Compound & System & Method & Remark & Gibbs energy of the reactant complex relative to the separated reactants (25 °C) [kJ/mol] & Gibbs energy of the first transition state relative to the separated reactants (Si-O forms, 25 °C) [kJ/mol] & Gibbs energy of the first intermediate relative to the separated reactants (adduct, 25 °C) [kJ/mol] & Gibbs energy of the second transition state relative to the separated reactants (Si-Ge breaks, 25 °C) [kJ/mol] & Gibbs energy of the second intermediate relative to the separated reactants (with the bond broken and a new group on the center, 25 °C) [kJ/mol] & Gibbs energy of the third transition state relative to the separated reactants (H transfer, 25 °C) [kJ/mol] \\
\hline
reaction in water in which HO2⁻ retains its O–O bond while cleaving the Si–Ge bond of a Si(GeH3)(OH)2-GeH3 cluster used to model SiGe & 3 extra explicit H2O, [etchant] = 1 M, associative pathway & PBE0-D3(BJ)/SMD//B3LYP-D4 & this method missed its lab check & -21.8 & 24.0 & -5.8 & 2.9 & -17.1 & -4.9 \\